First-principles data

| crystal | symmetry | system | theory | remark | result |
|---|---|---|---|---|---|
| N1 Ti1 | Fm-3m | close-packed step with a square microfacet (A-step) on the Ti termination of the (111) surface, unreconstructed single-height step, (335) vicinal with 9.5 Å terraces, PBEsol 2nd-most-stable edge at midpoint μ, minimum coordination 3 at Ti, surplus of 0.33 N atoms per period over bulk plus terraces | RPBE on rescaled PBEsol geometries | the same calculation in r2SCAN+rVV10 missed its lab check; the unreconstructed terrace may be unstable against steps | step formation energy per period at chemical potentials midway between the elemental limits -436 meV; step line energy at the midpoint of the chemical potential range bounded by the pure elements -144.2 meV/Å; step energy per repeat unit under Ti-rich conditions (Δμ_Ti = 0 relative to elemental Ti) 75 meV; step energy per repeat unit under N-rich conditions (Δμ_N = 0 relative to elemental N) -948 meV |
| W | Im-3m | W-site V at the energy barrier top for 1/2[11-1] shear on (112) | RPBE on r2SCAN geometries | not checked against measurements | E_seg at the site nearest the fault plane, negative for binding 0.069 eV |
| reaction Cu(hfac)(cod)* → Cu(cyclo[CCH2CH2CHCHCH2CH2CH])(hfac)* + H* on Al-terminated θ-CuAl2(001) precovered with 1.6 hfac per nm² | - | 1.83 nm² cell, cod: 1,5-cyclooctadiene, hfac: hexafluoroacetylacetonate | RPBE//rev-vdW-DF2 | the barrier may be far too high, as the path may not begin at the reactant's lowest pose; the surface itself rearranges; the layer rearranges into a higher form than its reference, and a lower one may exist | E_TS relative to the gas-phase reactant 2.62 eV |
| amorphous Ga2O3 | - | O atom (bonded to 3 Ga; 3.98 Å from the defect) at an O vacancy (charge +2; the missing O was bonded to 3 Ga; nearest metals Ga at 2.3 Å, Ga at 2.3 Å, Ga at 2.5 Å, Ga at 3.1 Å and Ga at 3.1 Å) | HSE06 on r2SCAN geometries | such values missed their lab check; a learned potential made the glass | nuclear quadrupole coupling constant C_Q of ¹⁷O 4.41 MHz |
| amorphous-phase HfOF2 | - | reaction HfI3* + F* + SiI4(g) → HfI4* + SiFI3(g) at a top Hf atom (originally bonded to 6 F), surface unit cell of 1.39 nm² | HSE06-D3(BJ)//r2SCAN+rVV10 | not checked against measurements; a state may be metastable; one site of one small amorphous model | ΔE of ligand uptake 0.20 eV |
| diamond-cubic Ge | Fd-3m | Bi on Ge's site next to N on Ge's site, at the measured lattice, charge 0, atom: Bi with 3 Ge at 2.69 to 2.70 Å and 1 N at 3.00 Å, part of the defect | r2SCAN ΔSCF | such values missed their lab check, which had only other elements; one k-point can split like atoms by about 0.3 eV; the frozen core may make Bi's shifts too large | Bi 4f XPS chemical shift vs. Bi on the Ge site (q = +1) -0.81 eV; initial-state Bi 4f binding-energy shift with respect to the Bi_Ge defect with charge +1 -0.82 eV; Bi 4f XPS shift due to final-state effects (referenced to bismuth substituting for germanium in the +1 charge state) 0.01 eV |
| Cu | Fm-3m | Mg-P pair (Mg on Cu's site and P on Cu's site), 108-site supercell, 2.67 Å apart, on lattice sites 2.53 Å apart, sharing 4 host neighbours | DFT-r2SCAN | - | minimum P-Cu distance 2.41 Å; distance of the phosphorus atom from its nominal lattice position 0.13 Å |
| Q³ α-cristobalite SiO2(101) surface (4.9 SiOH nm⁻²) | - | band of the rock of CH3 bonded to N (the 4th highest in wavenumber of 4 such; 3 modes per cell) at the reacting site after the step Hf-O-H* + SiH(NMe2)3 → Hf-O-SiH(NMe2)2* + HNMe2 (earlier: HfCl4 binds at O-H and loses Cl as HCl, then H2O replaces the grafted group's Cl with OH, releasing HCl (three times)), 1.6 nm² supercell | r2SCAN+rVV10 | such values missed their lab check in r2SCAN+rVV10; the product may have lower forms | harmonic vibrational frequency of the band's lowest mode 1091 cm^-1; highest harmonic frequency in the band 1119 cm^-1 |
| amorphous InZnO_x (In/Zn = 2/1) | - | In atom (bonded to 5 O at 2.06 to 2.35 Å), defect-free, melt-quenched sample 5 | DFT-r2SCAN | such values missed their lab check, which had only other elements; a learned potential made the glass | C_Q (e²qQ/h) of ¹¹⁵In -212 MHz; electric field gradient asymmetry parameter 0.32 |
| one additional O atom incorporated in an amorphous W39Si23N38 matrix | - | mean over configurations, site fraction ½ on the most stable site, ideal triplet O2 gas reservoir | DFT-r2SCAN | not checked against measurements; a most stable site has a host atom moved to another place, and a lower one may have been missed; a site's energy may be too low, if the glass itself settled; a cell of the glass isn't fully settled; a learned potential made the glass | log10 gas pressure (bar, 25 °C) -120.7; log10 gas pressure (bar, 100 °C) -94.5; log10 gas pressure (bar, 400 °C) -48.1 |
| process HF + SiF3(Si(GeH3)(SiH3)2) → SiF4 + SiH(GeH3)(SiH3)2 in the aqueous phase | - | 1 molar in pure water, molecules treated as undissociated, explicit solvent omitted | ωB97M-V/SMD//B3LYP-D4 | checked against only a few measurements; the continuum hydrates HF too weakly | change in Gibbs energy on reaction at 25 °C -116.0 kJ mol⁻¹; Δ_rE (electronic) -103.8 kJ mol⁻¹ |
| the aqueous equilibrium [Sn(C2H3O2)(H2O)3]⁺ + C2H3O2⁻ ⇌ [Sn(C2H3O2)2(H2O)2] + H2O | - | ligand, in any protonation state: acetate | r2SCAN-D4/SMD//B3LYP-D4 with 12 explicit outer waters | the same calculation in ωB97M-V/SMD missed its lab check; the method's mean absolute error on like measurements is 2.9 log units | log K for binding at 25 °C 1.9 |
| wurtzite AlN | P63mc | Ge on Al's site next to a vacancy of Al, charge 0, spin 1, about C1 symmetry, nucleus: Al with 4 N at 1.87 to 1.90 Å, 3.17 Å from the atom with the most spin | r2SCAN on HSE06 geometries | - | ²⁷Al quadrupolar coupling constant 3.85 MHz; N↑ − N↓ in the atom's Voronoi cell -0.002 electrons |
| chlorinated monoclinic HfO2(-111), with 9.2 Cl per nm² | - | ligand transfer Cl* + H(Me2amd) → Me2amd* + HCl (Me2amd = N,N'-dimethylacetamidinate), which hands Me2amd to a top Hf atom (originally bonded to 4 O and 3 Cl), 1.31 nm² cell | HSE06-D3(BJ)//r2SCAN+rVV10 | not checked against measurements; includes the strain of a crowded layer | binding energy of the reactant on the surface before reaction (negative if bound) -0.56 eV; net reaction energy including product desorption, relative to the separated reactants, for the lowest-energy surface form found 0.99 eV |
| zinc-blende SiGe | - | Ir replacing Si, chemically ordered alloy, total spin moment of 1 μ_B in the 0 charge state and 0 μ_B in the -1 charge state | HISS | the same atoms are lower as another defect; the spin is unsure; such values missed their lab check | emission FWHM at 0 K for electron capture in charge state 0 0.11 eV; full width at half maximum of the emission band at 0 K for hole capture at charge -1 0.13 eV |
| C-type Y2O3 | - | N replacing O, total spin moment of 1 μB in the +4 charge state and 2 μB in the +3 charge state, with a metastable structure in the +3 charge state | DFT-HSE06 | it has rearranged away from the named sites; one charge is never the lowest (negative U); a lower electronic state was found; such values missed their lab check | emission FWHM at 0 K for electron capture in charge state +4 0.49 eV |
| Zn+W co-substituted rocksalt GaN (cation-site fractions: 12.5% Zn, 4.17% W) | - | fully relaxed, single Ga40Zn6W2N48 SQS | r2SCAN+rVV10 | - | effective coordination number (ECN) of Ga 5.8; mean bond distance of Ga to its bonded neighbours 2.104 Å; effective coordination number (ECN) of Zn 5.8; mean bond distance of Zn to its bonded neighbours 2.184 Å; effective coordination number (ECN) of W 5.0; mean bond distance of W to its bonded neighbours 1.987 Å |
| MoCl3 on Si-terminated Mo3Si(110) with 17.7 preadsorbed Si atoms per nm² | - | 1.35 nm² surface supercell | r2SCAN+rVV10//rev-vdW-DF2 | the same calculation in rev-vdW-DF2 missed its lab check on clean surfaces; the surface itself rearranges; an adsorbed state may be short-lived; the search may have missed a lower arrangement of the layer | adsorption energy (negative values indicate binding) -3.64 eV; coverage-induced change in adsorption energy from the clean surface (positive if weaker) 0.24 eV |
| short-circuited Rh(111)/Hf0.5Zr0.5O2(111)/Rh(111) capacitor with the film in the ferroelectric Pca2_1 phase | - | 6 cation planes thick, ordered alloy, fcc Rh strained to fit the film, abrupt single-domain model, polarization counted from cubic fluorite, with 1/2 H added for each outermost cation at its top interface | TASK on r2SCAN+rVV10 geometries | not checked against measurements | difference in electron barrier height averaged over both contacts (upward minus downward polarisation) -0.07 eV |
| amorphous InGaZnO_x (In/Ga/Zn molar ratio 3/1/1) | - | O atom (bonded to 2 In and 2 Ga at 1.86 to 2.20 Å), defect-free, melt-quenched sample 5 | DFT-r2SCAN | such values missed their lab check; a learned potential made the glass; the sign means little, as η is near 1 | nuclear quadrupole coupling constant C_Q of ¹⁷O -1.74 MHz; electric field gradient asymmetry parameter 0.94 |
| reaction Mo((CH3)3CN)2(N(CH3)2)2* → Mo((CH3)3CN)2(CH3NCH2)(N(CH3)2)* + H* on Si-terminated tetragonal MoSi2(112) precovered with 19.4 Mo per nm² | - | 1.65 nm² surface supercell | optB88-vdW//rev-vdW-DF2 | the same calculation in rev-vdW-DF2 missed its lab check on clean surfaces' barriers; only an estimate, as no saddle converged | E_TS relative to the gas-phase reactant -5.69 eV |
| the first transition state in the aqueous cleavage of the Si-O bond of Si(OH)3-OTi(OH)3 (a cluster model of a silicate of Ti) by HF with H3O⁺ | - | 3 further explicit waters, etchant at 1 mol/L, its parts already together, associative path; at this point: Si-F forms and H transfer | ωB97M-V/SMD//B3LYP-D4 | - | WBI(Si–O_leaving) 0.67; intrinsic atomic orbital partial charge on the central silicon atom 1.91 e; q_IAO(leaving O) -0.78 e; forming-bond Si–F Wiberg index 0.21 |
| zinc blende AlN co-doped with 4.17% Be and 4.17% Zr on the cation sites | - | fully relaxed, single Al44Be2Zr2N48 SQS | DFT (LDA) | not checked against measurements | total energy relative to the wurtzite structure 59.4 meV per formula unit |
| gaseous FeCpCl | - | name: chloro(cyclopentadienyl)iron | CCSD(T)//ωB97X-D3(BJ) | not checked against measurements | vertical ionization energy 8.42 eV; vertical first electron affinity 1.13 eV; adiabatic electron affinity (EA_a) 1.16 eV; anion vertical detachment energy 1.20 eV |